Computed values

formula & space group & case & functional & result \\
\hline
tetragonal diiron boride & I4/mcm, #140 & (100) surface, terminated by a half-occupied layer of B over Fe & r2SCAN meta-GGA & outer atoms move out from slab middle (B) -0.25 Å \\
SmPdGa & Pnma & (101) surface, ending in Sm over Pd, Sm and Ga & r2SCAN meta-GGA & outer atoms move out from slab middle (Sm) -0.14 Å \\
BaPdAs & P$\bar{6}$m2, #187 & (0001) surface, terminated by a half-occupied layer of Ba over PdAs & r2SCAN+rVV10 & outer atoms move out from slab middle (Ba) -0.41 Å \\
hexagonal close-packed titanium & - & (0001) surface, terminated by Ti over Ti & r2SCAN meta-GGA & outer atoms move out from slab middle (Ti) -0.11 Å \\